1. CaTiGa [P4/nmm]: HSE softest optical mode frequency at q = 0 (negative if unstable) 102.8 1/cm
2. hexagonal InYO2 (indium yttrium oxide) [P6_3/mmc]: r²SCAN softest optical mode frequency at q = 0 (negative if unstable) 48.01 1/cm
3. CrAl2 [P6/mmm]: HSE softest optical mode frequency at q = 0 (negative if unstable) -139.3 1/cm
4. orthorhombic In4PAsSb2 [Pmm2], at 1.5 GPa: PET-OMat-S (machine-learned potential) softest optical mode frequency at q = 0 (negative if unstable) 31.84 1/cm
5. orthorhombic intermetallic Cu3Ni3Sn2 [Fmmm], +3% biaxial strain in the (100) plane, other dimensions held: r²SCAN softest optical mode frequency at q = 0 (negative if unstable) 40.02 1/cm
6. SrMg2In [F-43m]: PET-OMAD-S (machine-learned potential) softest optical mode frequency at q = 0 (negative if unstable) 108.3 1/cm
7. Na6Al2As3P [Cm]: GGA-PBEsol softest optical mode frequency at q = 0 (negative if unstable) 57.67 1/cm
8. tetragonal HgAg2GeTe4 [I-42m]: r²SCAN softest optical mode frequency at q = 0 (negative if unstable) 21.02 1/cm
9. cubic TaBiBa2O6 [Fm-3m]: GGA-PBEsol softest optical mode frequency at q = 0 (negative if unstable) -143.0 1/cm
10. monoclinic NaK3N4Br2 [Cm]: r²SCAN softest optical mode frequency at q = 0 (negative if unstable) 49.07 1/cm
11. YCuSn [P63mc], on the lattice of ZrCuSn: GGA-PBEsol softest optical mode frequency at q = 0 (negative if unstable) 124.0 1/cm
12. tetragonal CdAg2GeS4 [I-42m], -1% uniaxial strain along [100]: PET-OMat-S (machine-learned potential) softest optical mode frequency at q = 0 (negative if unstable) 38.53 1/cm
13. rhombohedral Ca2Rh3As (calcium rhodium arsenide) [R-3m], +0.5% biaxial strain in the (0001) plane: r²SCAN softest optical mode frequency at q = 0 (negative if unstable) 90.32 1/cm
14. rhombohedral Ga4HgP4S [R3m]: PET-MAD-S 1.6 (machine-learned potential) softest optical mode frequency at q = 0 (negative if unstable) 27.70 1/cm
15. Hf3Au2 [I4/mmm]: r²SCAN softest optical mode frequency at q = 0 (negative if unstable) 79.65 1/cm
16. Al3P2As [I-4m2], -0.5% biaxial strain in the (110) plane: GGA-PBEsol softest optical mode frequency at q = 0 (negative if unstable) 100.6 1/cm, orientation-averaged phonon thermal conductivity at 300 K 41.58 W m⁻¹ K⁻¹, κL (⊥ c, 300 K) 47.17 W m⁻¹ K⁻¹, κl,avg (300 K, no isotope scattering) 41.58 W m⁻¹ K⁻¹